Crystal, Space group, Theory, Hill shear modulus [GPa], Young's modulus (Voigt–Reuss–Hill average) [GPa], νH, Longitudinal wave speed cL in a polycrystal [km s⁻¹], Transverse acoustic velocity vT in polycrystalline form [km s⁻¹], θD from elastic constants [K]
monoclinic intermetallic CaMg5AlGa, No. 15, PET-MAD-S 1.6 (machine-learned potential), 21.07, 53.44, 0.268, 5.419, 3.050, 351.9